formula, case, theory, remark, result
oxygen vacancy near the a-SiO2/a-InGaZnO4 interface (model 2), "1.8 Å into the amorphous SiO2 from interface 1, total charge 0, reaction: Si-Si + a free H atom → Si• + H-Si, or a bridge of H", r2SCAN meta-GGA, one path at one site in one model; may include a change elsewhere in the stack; not checked against measurements, energy of the initial state relative to the neutral site alone and a free H atom 0.02 eV; energy of the transition state relative to the neutral site alone and a free H atom 0.09 eV; energy of the final state relative to the neutral site alone and a free H atom -2.52 eV
an O vacancy near the interface of orthorhombic Hf0.5Zr0.5O2(100) on amorphous SiO2, "5.0 Å into the amorphous SiO2 from interface 1, total charge 0, reaction: Si-Si + a free H atom → Si• + H-Si, or a bridge of H", LC-ωPBE, one path at one site in one model; may include a change elsewhere in the stack; not checked against measurements, energy of the initial state relative to the neutral site alone and a free H atom 0.05 eV; energy of the transition state relative to the neutral site alone and a free H atom 0.10 eV; energy of the final state relative to the neutral site alone and a free H atom -1.31 eV
O vacancy near the interface of amorphous SiO2 on monolayer MoS2, "2.5 Å into the amorphous SiO2 from interface 1, total charge 0, reaction: among the atoms of Si-Si + a free H atom, a step that breaks S-H and Si-Si and forms Si-O and Si-H", RPBE, "one path at one site in one model; the start was held apart, and is no minimum; may include a change elsewhere in the stack; not checked against measurements", energy of the initial state relative to the neutral site alone and a free H atom -0.27 eV
O vacancy near the interface of m-HfO2(001) on a-SiO2, "2.2 Å into the amorphous SiO2 from interface 1, total charge 0, reaction: among the atoms of Si-Si + a free H atom, a step that breaks Si-Si and Si-O and forms Si-H", LC-ωPBE, one path at one site in one model; not checked against measurements, energy of the initial state relative to the neutral site alone and a free H atom 0.03 eV; energy of the final state relative to the neutral site alone and a free H atom -1.14 eV